Simulation summary

Within PBEsol+DMFT, Tb$_2$NiAs$_2$ in P6$_3$/mmc is found to have a max. long-lived d moment (PM state) of 0.029 μ_B and a max. instantaneous d moment of 0.962 μ_B.
Within PBEsol+DMFT, a Be-for-Fe substitution in iron disilicide in P4/mmm (1-in-8 replacement) is found to have a max. long-lived d moment (PM state) of 0.270 μ_B and a max. instantaneous d moment of 1.581 μ_B.
Hf2NbMn8Al in P3m1 was studied in PBEsol+DMFT, where its max. long-lived d moment (PM state) equals 0.968 μ_B and its max. instantaneous d moment equals 2.259 μ_B.
Ba$_3$HfFe$_2$O$_9$ in P$\bar{3}$m1 was studied in PBEsol+DMFT, where its max. long-lived d moment (PM state) equals 3.885 μ_B and its max. instantaneous d moment equals 4.033 μ_B.
Within PBEsol+DMFT, the (001) surface of LaCrF6 in Fm-3m (12.6 Å film) is found to have a max. long-lived d moment (PM state) of 2.929 μ_B and a max. instantaneous d moment of 3.010 μ_B.
A (100) film of MgNi2Si2 (about 11 Å thick (on the ordered crystal's own axes)) was studied in PBEsol+DMFT, where its max. long-lived d moment (PM state) equals 0.042 μ_B, its max. instantaneous d moment equals 0.954 μ_B and its quasiparticle mass enhancement factor m*/m$_b$ equals 1.125.
palladium trifluoride in P321 was studied in PBEsol+DMFT, where its max. long-lived d moment (PM state) equals 1.206 μ_B, its max. instantaneous d moment equals 1.577 μ_B and its quasiparticle mass enhancement factor m*/m$_b$ equals 3.599.
Within PBEsol+DMFT, the (110) surface of FeCo4 in I4/m (13.2 Å film) is found to have a max. long-lived d moment (PM state) of 2.131 μ_B and a max. instantaneous d moment of 2.509 μ_B.
Ta substituting for Hf (6-fold site) in Hf10VSnSb4 in C2 (1 in 20) was studied in PBEsol+DMFT, where its max. long-lived d moment (PM state) equals 0.522 μ_B and its max. instantaneous d moment equals 1.959 μ_B.
Within PBEsol+DMFT, VFe$_4$Ga$_3$ in I4/mmm is found to have a max. long-lived d moment (PM state) of 0.411 μ_B and a max. instantaneous d moment of 1.751 μ_B.
Within PBEsol+DMFT, Sr$_2$Fe$_3$O$_3$S$_2$ in Pbam is found to have a max. long-lived d moment (PM state) of 3.800 μ_B and a max. instantaneous d moment of 3.829 μ_B.
Within PBEsol+DMFT, an In-for-vanadium substitution in trirutile Ta$_2$VO$_6$ (1-in-4 replacement) (remark: not the ground state) is found to have a max. long-lived d moment (PM state) of 2.892 μ_B and a max. instantaneous d moment of 2.994 μ_B.
Within PBEsol+DMFT, L12 TaRh$_3$ is found to have a max. long-lived d moment (PM state) of 0.048 μ_B and a max. instantaneous d moment of 1.262 μ_B.
Ga substituting for Si in YMn2Si2 in I4/mmm (10% Ga) was studied in PBEsol+DMFT, where its max. long-lived d moment (PM state) equals 2.038 μ_B and its max. instantaneous d moment equals 2.667 μ_B.
A neutral vacant Mn site in MnRh$_5$ in P4/mmm (calculated in a cell of 48 atoms) was studied in PBEsol+DMFT, where its max. long-lived d moment (PM state) equals 3.514 μ_B and its max. instantaneous d moment equals 3.708 μ_B.
Ta$_2$Co$_{12}$AlGa in I4/mmm was studied in PBEsol+DMFT, where its max. long-lived d moment (PM state) equals 0.807 μ_B, its max. instantaneous d moment equals 1.573 μ_B and its quasiparticle mass enhancement factor m*/m$_b$ equals 1.925.